Crystal, Space group, System, Theory, Remark, Result
CaFeSbO5, No. 15, -, r2SCAN+U, -, highest magnetic moment on any atom 3.77 μ_B; saturation magnetic polarisation Js 0.00 T; energy gain of the FM state over the most stable alternative spin configuration -19 meV per magnetic atom
potassium tungsten telluride KW3Te3, No. 176, -, r2SCAN+rVV10, -, shear elastic modulus 24 GPa; E 59 GPa
barium yttrium copper oxide BaYCu11O8, No. 17, -, r2SCAN+U, -, shear elastic modulus 19 GPa; E 52 GPa
BaLaIr3Ge5, P4mm, -, SCAN, -, formation energy from the elements -0.8 eV per atom
B2 VRu, Pm-3m, -, r²SCAN, -, mass per unit volume 9.38 g/cm³; E_hull (compound itself excluded from the hull) 17 meV per atom; cohesive energy 5.80 eV per atom; D(EF) 0.97 per eV per atom
Ca2Cu3Zn8Al6, R-3m, (10-11) surface, GGA-PBEsol, -, E_surf 1.1 J/m2
intermetallic Sc2RuAl(103) slab, No. 123, -, r²SCAN, perhaps lowered by a distortion, E_surf 1.7 J/m2
cesium scandium hafnium oxide CsScHf3O8, No. 8, (001) slab, r²SCAN, may be polar, E_surf 1.2 J/m2